bare Ru(0001) slab, reaction Ru(acac)2(CO)2 → Ru(acac)2(CO)* + CO* (Ru(acac)2(CO)2 = bis(acetylacetonato)dicarbonylruthenium) at a full inhibitor layer of butanethiol (bound by BuSH → C4H9S* + ½ H2; 5.7 per nm²), 1.57 nm² cell, gas at 10 Pa by transition-state theory on r2SCAN+rVV10 (remark: not checked against measurements; a surface atom is drawn up, over an unknown barrier; from a constrained structure, not a true saddle; the final products' energy is unknown; with estimated vibrations) -> log10 of the site-normalized net reaction rate in s⁻¹ at 150 °C, with competing channels neglected -64.0, log10 of the site-normalized net reaction rate in s⁻¹ at 250 °C, with competing channels neglected -52.5, log10 of the site-normalized net reaction rate in s⁻¹ at 350 °C, with competing channels neglected -44.6
bare Cu(111) slab, reaction RuO4 → RuO4* (between the inhibitors) at a full inhibitor layer of thiophene (bound by thiophene → C4H3S* + ½ H2; 4.7 per nm²), 1.48 nm² cell by optB88-vdW//r2SCAN+rVV10 (remark: not checked against measurements; the inhibitors move aside, over an unknown barrier; the top may be a constrained point on the way into the layer) -> transition-state energy referenced to the reactants at infinite separation -0.41 eV